Calculated properties

1. Ba2Ta6O15(TeO3)2(20-1) surface [#12], top layer half a plane of O, then 3 O, from the bulk band edges: DFT (r2SCAN) EA 3.56 eV
2. Y3ONS2 [#12], substitutional Zr impurity at the Y site, site 4i at 0.39 0 0.06: r²SCAN with HSE06 band edges (remark: further charges may be stable) donor ionization energy (+/0) 0.07 eV
3. monoclinic HfO2, substitutional La impurity at the Hf site next to a substitutional Ca impurity at the Hf site: DFT (r2SCAN) (remark: the host may rearrange around Ca_Hf–La_Hf(0); the host may rearrange around Ca_Hf–La_Hf(-1)) acceptor ionization energy (0/−) 0.14 eV
4. C2H10CdCl4N2(100) surface [#14], top layer Cl, then Cd, from the bulk band edges: hybrid DFT (HSE06) EA 3.30 eV